Formula, Symmetry, Case, Method, Remark, VBM depth below vacuum [eV], measured
2H-gallium(III) phosphide, -, "(10-10) slab, t_film = 13.4 Å", PBE+D3(BJ), -, 5.2, GaP (F-43m): ionisation energy 6 eV (approximate)
Mg3O4Zn, P4/mmm, "(110) slab, t_film = 10.7 Å", PBE+D3(BJ), -, 4.8, -
lonsdaleite (carbon), P63/mmc, "(10-10) slab, film thickness: 4.4 Å, termination: H", vdW-DF, -, 4.0, -
zinc-blende AlAs, F-43m, "(110) surface, 4.1 Å film", HSE06@PBE, -, 6.1, AlAs (F-43m): ionisation energy 6 eV
2H-SiC, P63mc, "(10-10) surface, 5.4 Å film, hydrogen-capped", PBEsol+D3(BJ), -, 5.0, -
In2PSb, P3m1, "(11-20) surface, 6.6 Å film", DFT (PBEsol), -, 5.0, -
C2MgY2, P-6m2, "(11-20) slab, t_film = 7.5 Å", DFT-LDA, -, 3.1, -
BiTeI (bismuth telluride iodide), P3m1, "free-standing 2D crystal, number of layers: 2", r2SCAN+D3(BJ), doubtful, 6.2, -
BaS2Sn, P21/c, "(010) slab, t_film = 6.2 Å", r2SCAN meta-GGA, -, 4.1, -
Hf2O6PbSr, I-42m, "(100) slab, t_film = 8.6 Å", WC, -, 5.6, -
CdZnSe2, P3m1, "(11-20) surface, 4.1 Å film", DFT-LDA, -, 6.1, -
ilmenite cadmium metastannate, -, "(11-20) slab, t_film = 8.2 Å", DFT (PBEsol), -, 6.9, -
chalcopyrite copper aluminum sulfide, -, "(110) slab, t_film = 5.6 Å", r2SCAN meta-GGA, -, 5.8, -
LaYO3 (lanthanum yttrium oxide), P21/m, "(010) slab, t_film = 7.5 Å", r2SCAN meta-GGA, -, 4.4, -
GaSe (gallium(II) selenide), -, "neutral vacancy on the Se sublattice (VSe) in a sheet, with -0.8% equibiaxial in-plane strain applied to a 36-atom cell", HSE06@PBE, doubtful, 5.9, -
cristobalite-type germania, P41212, "(001) slab, t_film = 5.5 Å", PBE+D3(BJ), -, 7.8, -
HfS8Sn3, -, free-standing 2D crystal, DFT (PBEsol), -, 6.6, -
O2PbSn, P4/nmm, "free-standing 2D crystal, 1 ML", PBE+D3(BJ), doubtful, 5.6, -
rock-salt CaTe, Fm-3m, "(110) surface, 6.7 Å film", LAK, -, 4.1, -
HfO2, -, "(100) film, about 8 Å thick, with S for the outermost O", DFT (PBEsol), -, 6.6, -
B2 cesium chloride, -, "(110) slab, t_film = 8.6 Å", HSE06@PBE, -, 6.4, CsCl (Pm-3m): ionisation energy 7.71 eV (photoelectric threshold)
HfSe6SnZr, -, free-standing 2D crystal, DFT (PBEsol), -, 5.7, -
Bi2S6SbY, Cm, "free-standing 2D crystal, 1 ML", PBE+rVV10L, doubtful, 5.9, -
Lu2O3 (lutetia), -, "(0001) slab, ~12 Å thick, outermost O replaced by Se", DFT (PBE), doubtful, 5.9, -